DFT results

[rev-vdW-DF2] PdP3 (Im-3) (remark: not checked against measurements; counts from a falsely ferromagnetic state of an element): free energy of formation from the elements (solid Pd + black phosphorus) at 200 °C, harmonic approximation = -0.266 eV per atom, free energy of formation from the elements (solid Pd + black phosphorus) at 300 °C, harmonic approximation = -0.264 eV per atom, free energy of formation from the elements (solid Pd + black phosphorus) at 400 °C, harmonic approximation = -0.261 eV per atom
[RPBE//rev-vdW-DF2] beta-Ta2H (remark: not checked against measurements): Gibbs free energy of formation at 200 °C from solid Ta and H2 gas at 1 bar (harmonic approximation) = 0.027 eV per atom, Gibbs free energy of formation at 300 °C from solid Ta and H2 gas at 1 bar (harmonic approximation) = 0.054 eV per atom, Gibbs free energy of formation at 400 °C from solid Ta and H2 gas at 1 bar (harmonic approximation) = 0.081 eV per atom
[RPBE//rev-vdW-DF2] MnP-type PtSi (remark: not checked against measurements): Gibbs energy of formation, harmonic approximation, 200 °C = -0.655 eV per atom, Gibbs energy of formation, harmonic approximation, 300 °C = -0.656 eV per atom, Gibbs energy of formation, harmonic approximation, 400 °C = -0.658 eV per atom
[r²SCAN+rVV10//rev-vdW-DF2] WAl12 (Im-3) (remark: not checked against measurements): Gibbs energy of formation, harmonic approximation, 200 °C = -0.053 eV per atom, Gibbs energy of formation, harmonic approximation, 300 °C = -0.051 eV per atom, Gibbs energy of formation, harmonic approximation, 400 °C = -0.048 eV per atom
[r²SCAN+rVV10//rev-vdW-DF2] D022 Al3Ta (I4/mmm) (remark: not checked against measurements): Gibbs energy of formation, harmonic approximation, 200 °C = -0.329 eV per atom, Gibbs energy of formation, harmonic approximation, 300 °C = -0.322 eV per atom, Gibbs energy of formation, harmonic approximation, 400 °C = -0.314 eV per atom
[rev-vdW-DF2] Nb5Si3 (I4/mcm) (remark: not checked against measurements): Gibbs energy of formation, harmonic approximation, 200 °C = -0.625 eV per atom, Gibbs energy of formation, harmonic approximation, 300 °C = -0.619 eV per atom, Gibbs energy of formation, harmonic approximation, 400 °C = -0.613 eV per atom
[rev-vdW-DF2] MoOCl3 (P2_1/c) (remark: not checked against measurements; has imaginary modes; open d shells are described poorly without a U): formation free energy at 200 °C, harmonic approximation, from elemental solid Mo plus O2 and Cl2 gases at 1 and 1 bar respectively = -0.985 eV per atom, formation free energy at 300 °C, harmonic approximation, from elemental solid Mo plus O2 and Cl2 gases at 1 and 1 bar respectively = -0.925 eV per atom, formation free energy at 400 °C, harmonic approximation, from elemental solid Mo plus O2 and Cl2 gases at 1 and 1 bar respectively = -0.865 eV per atom
[RPBE//rev-vdW-DF2] rock-salt ZrN (remark: not checked against measurements): Gibbs free energy of formation at 200 °C from solid Zr and N2 gas at 1 bar (harmonic approximation) = -1.311 eV per atom, Gibbs free energy of formation at 300 °C from solid Zr and N2 gas at 1 bar (harmonic approximation) = -1.262 eV per atom, Gibbs free energy of formation at 400 °C from solid Zr and N2 gas at 1 bar (harmonic approximation) = -1.215 eV per atom
[RPBE//rev-vdW-DF2] TiAl2 (I4_1/amd) (remark: not checked against measurements): Gibbs energy of formation, harmonic approximation, 200 °C = -0.390 eV per atom, Gibbs energy of formation, harmonic approximation, 300 °C = -0.383 eV per atom, Gibbs energy of formation, harmonic approximation, 400 °C = -0.377 eV per atom
[RPBE//rev-vdW-DF2] Pd3P (Pnma) (remark: not checked against measurements; counts from a falsely ferromagnetic state of an element): free energy of formation from the elements (solid Pd + black phosphorus) at 200 °C, harmonic approximation = -0.502 eV per atom, free energy of formation from the elements (solid Pd + black phosphorus) at 300 °C, harmonic approximation = -0.505 eV per atom, free energy of formation from the elements (solid Pd + black phosphorus) at 400 °C, harmonic approximation = -0.508 eV per atom
[optB88-vdW//rev-vdW-DF2] WOF4 (I4) (remark: not checked against measurements; has imaginary modes): formation free energy at 200 °C, harmonic approximation, from elemental solid W plus O2 and F2 gases at 1 and 1 bar respectively = -2.439 eV per atom, formation free energy at 300 °C, harmonic approximation, from elemental solid W plus O2 and F2 gases at 1 and 1 bar respectively = -2.374 eV per atom, formation free energy at 400 °C, harmonic approximation, from elemental solid W plus O2 and F2 gases at 1 and 1 bar respectively = -2.311 eV per atom
[optB88-vdW//rev-vdW-DF2] β-HfF4 (remark: not checked against measurements; has imaginary modes): Gibbs free energy of formation at 200 °C from solid Hf and F2 gas at 1 bar (harmonic approximation) = -3.606 eV per atom, Gibbs free energy of formation at 300 °C from solid Hf and F2 gas at 1 bar (harmonic approximation) = -3.539 eV per atom, Gibbs free energy of formation at 400 °C from solid Hf and F2 gas at 1 bar (harmonic approximation) = -3.474 eV per atom
[RPBE//rev-vdW-DF2] VF5 (Pnma) (remark: not checked against measurements; has imaginary modes): Gibbs free energy of formation at 200 °C from solid V and F2 gas at 1 bar (harmonic approximation) = -2.300 eV per atom, Gibbs free energy of formation at 300 °C from solid V and F2 gas at 1 bar (harmonic approximation) = -2.236 eV per atom, Gibbs free energy of formation at 400 °C from solid V and F2 gas at 1 bar (harmonic approximation) = -2.173 eV per atom
[optB88-vdW//rev-vdW-DF2] TiCl4 (P2_1/c) (remark: not checked against measurements; has imaginary modes): Gibbs free energy of formation at 200 °C from solid Ti and Cl2 gas at 1 bar (harmonic approximation) = -1.543 eV per atom, Gibbs free energy of formation at 300 °C from solid Ti and Cl2 gas at 1 bar (harmonic approximation) = -1.488 eV per atom, Gibbs free energy of formation at 400 °C from solid Ti and Cl2 gas at 1 bar (harmonic approximation) = -1.435 eV per atom
[optB88-vdW//rev-vdW-DF2] rhombohedral Al4C3 (remark: not checked against measurements): Gibbs energy of formation, harmonic approximation, 200 °C = -0.240 eV per atom, Gibbs energy of formation, harmonic approximation, 300 °C = -0.235 eV per atom, Gibbs energy of formation, harmonic approximation, 400 °C = -0.230 eV per atom
[optB88-vdW//rev-vdW-DF2] Co2B (I4/mcm) (remark: not checked against measurements): Gibbs energy of formation, harmonic approximation, 200 °C = -0.216 eV per atom, Gibbs energy of formation, harmonic approximation, 300 °C = -0.219 eV per atom, Gibbs energy of formation, harmonic approximation, 400 °C = -0.221 eV per atom